## SrMgO4 (space group No. 5)
MACE-MPA-0 (machine-learned potential) results
remark: without LO-TO splitting
ω_max(Γ): 830 1/cm

## Sb2Se2Te (space group No. 166), -3% uniaxial strain along [11-20]
DFT-LDA results
remark: without LO-TO splitting
ω_max(Γ): 195 1/cm

## YAgS2 (space group No. 113)
SCAN+rVV10 results
ΔE_f: -1.61 eV per atom

## B2Al2NAs2P (space group No. 1)
DFT (PBEsol) results
cell volume per atom: 14.1 Å³/atom

## ordered GaSe0.5S0.5 (space group No. 156), +0.5% uniaxial strain along [1-100]
HSE06+D3(BJ) results
calculated lowest direct bandgap: 2.154 eV
E(ε) − E(0): 0.182 meV/atom
uniaxial tensile stress (negative in compression): 0.525 GPa

## B2 RuSi
MS0 results
cell volume per atom: 12.3 Å³/atom

## La2SeSCl2 (space group No. 31)
optB88-vdW results
hole effective mass m_h* harmonically averaged over directions: 0.750 m0
mixing energy relative to LaSeCl and LaSCl in the Pnma structure: 5.504 meV/atom

## Sr2TiPbO6 (space group No. 225)
DFT (PBEsol) results
remark: without LO-TO splitting
ω_max(Γ): 795 1/cm

## Mg2Zn4TeSSe4 (space group No. 12)
HISS results
remark: doubtful
calculated lowest direct bandgap: 0.548 eV

## BaSrSn (space group P4/nmm), on the lattice of BaCaSn
optB88-vdW results
electronic density of states near the Fermi level (within about 0.2 eV): 0.057 states/eV per atom

## Au2SnSb (space group No. 160)
MS1 results
calculated electronic band gap: 0.00 eV

## Bi3O4Br (space group No. 123)
BEEF-vdW results
calculated lowest direct bandgap: 1.717 eV

## Zr2AuZn (space group No. 65)
HSE06 hybrid DFT results
remark: without LO-TO splitting
ω_max(Γ): 229 1/cm

## NaLi2YP2 (space group No. 164), on the lattice of NaLi2AcP2
DFT (PBEsol) results
remark: without LO-TO splitting
ω_max(Γ): 376 1/cm

## Ta5Nb3 (space group P4/mmm)
vdW-DF-cx results
calculated electronic band gap: 0.00 eV

## GaAl6BN8 (space group No. 115), +2% biaxial strain in the (001) plane, other dimensions held
DFT (PBEsol) results
E(ε) − E(0): 11.16 meV/atom
half-trace of the in-plane stress tensor (compression negative): 8.835 GPa